| crystal | symmetry | system | method | result |
|---|---|---|---|---|
| Ca2BiI | C2/c | interstitial H | the study of a defect (r2SCAN+rVV10, against HSE06's band edges) | ΔE_form(H_i, q = +1) at the VBM 0.85 eV; defect formation energy (DFE) with E_F at the center of the band gap, under defect-favoring growth conditions 1.23 eV |
| vacancy-ordered double perovskite Rb2PtBr6 | - | H_i | the study of a defect (r2SCAN+rVV10, against HSE06's band edges) | ΔE_form(H_i, q = +1) at the VBM 0.29 eV |
| Li3Mg2SbTe2 | P6_3mc, #186 | H_i | the study of a defect (r2SCAN, against HSE06's band edges) | ΔE_form(H_i, q = +1) at the VBM 0.84 eV; defect formation energy (DFE) with E_F at the center of the band gap, under defect-favoring growth conditions 1.77 eV |
| silver magnesium indium telluride (AgMg2InTe4) | Pmn2_1, #31 | H_i | the study of a defect (r2SCAN, against HSE06's band edges) | ΔE_form(H_i, q = +1) at the VBM 0.70 eV; defect formation energy (DFE) with E_F at the center of the band gap, under defect-favoring growth conditions 1.71 eV |